Simulation summary

r2SCAN+rVV10 gives the (10-11) surface of Ca2Au10Bi3 (space group R3m) (remark: perhaps lowered by a distortion) a surface energy of 1.02 J/m2.

r2SCAN gives the (100) Be3Ti5 surface (space group P4/mmm, No. 123) a surface energy of 2.48 J/m2.

r2SCAN+rVV10 predicts that the (111) Au2TeS2 surface (space group C2/m, No. 12) has a surface energy of 0.27 J/m2.

r2SCAN predicts that the (211) beta-Mn-type Co2Mo3N surface has a surface energy of 2.74 J/m2.

r2SCAN predicts that the (111) Y2GeAs surface (space group Cmcm, No. 63) has a surface energy of 0.84 J/m2.

r2SCAN+rVV10 predicts that the (112) BiCa2 surface (space group I4/mmm, No. 139) has a surface energy of 0.75 J/m2.

r2SCAN+rVV10 gives the (010) surface of La3Mg7In4 (space group Immm) a surface energy of 1.05 J/m2.

r2SCAN+rVV10 predicts that the (100) AlRb6Sb3 surface (space group P21/m, No. 11) has a surface energy of 0.31 J/m2.

r2SCAN gives the (001) PdNiTe surface (space group P4/nmm, No. 129) (no spin) a surface energy of 0.45 J/m2.

r2SCAN+rVV10 gives the (112) alpha-AlCuCl4 surface a surface energy of 0.22 J/m2.

r2SCAN gives the (001) surface of Y4AsS3 (space group I4/mmm) a surface energy of 0.68 J/m2.

r2SCAN predicts that the (011) CdAgSeF surface (space group Pmma, No. 51) (remark: perhaps lowered by a distortion) has a surface energy of 0.12 J/m2.

r2SCAN predicts that the (20-21) AlB2-type USi2 surface has a surface energy of 1.20 J/m2.

r2SCAN gives the (100) SnSc2Te4 surface (space group Pnma, No. 62) a surface energy of 0.27 J/m2.

r2SCAN predicts that the (10-11) surface of LaZrSbO6 (space group P312) has a surface energy of 1.01 J/m2.

r2SCAN+rVV10 gives the (10-1) Si2TeS surface (space group Pm, No. 6) a surface energy of 0.28 J/m2.

r2SCAN gives the (0001) W5Si3N surface (space group P63/mcm, No. 193) a surface energy of 1.75 J/m2.

r2SCAN+rVV10 predicts that the (010) AuSbTe surface (space group C2/c, No. 15) has a surface energy of 0.41 J/m2.

r2SCAN gives the (110) surface of MnSb2O4 (space group P42/mbc) a surface energy of 0.30 J/m2.

r2SCAN predicts that the (221) Au5Ag3 surface (space group Cmmm, No. 65) has a surface energy of 0.91 J/m2.

r2SCAN gives the (213) surface of Mo5B3 (space group I4/mcm) a surface energy of 3.01 J/m2.

r2SCAN predicts that the (332) Ta2Si surface (space group I4/mcm, No. 140) has a surface energy of 2.77 J/m2.

r2SCAN+rVV10 gives the (001) surface of Ca3In4Sn (space group Cmcm) a surface energy of 0.74 J/m2.

r2SCAN gives the (105) surface of NaGd4S5 (space group Immm) a surface energy of 0.64 J/m2.

r2SCAN+rVV10 predicts that the (110) BiHg3Cs surface (space group Cmcm, No. 63) has a surface energy of 0.41 J/m2.

r2SCAN gives the (112) surface of SmPtSi (space group I41md) a surface energy of 1.27 J/m2.

r2SCAN predicts that the (311) sulvanite NbCu3Se4 surface (space group P-43m, No. 215) (remark: may be polar) has a surface energy of 0.61 J/m2.

r2SCAN gives the (10-17) surface of LiLaSe2 (space group R-3m) a surface energy of 0.37 J/m2.

r2SCAN+rVV10 predicts that the (10-10) surface of HfAsH (space group P-6m2) has a surface energy of 2.15 J/m2.

r2SCAN gives the (001) Nb2Te surface (space group C2/m, No. 12) a surface energy of 0.43 J/m2.

r2SCAN predicts that the (211) fluorite-type Ga2Pt surface (space group Fm-3m, No. 225) has a surface energy of 1.23 J/m2.

r2SCAN predicts that the (012) AlZnSbTe surface (space group Pmm2, No. 25) (remark: may be polar) has a surface energy of 0.56 J/m2.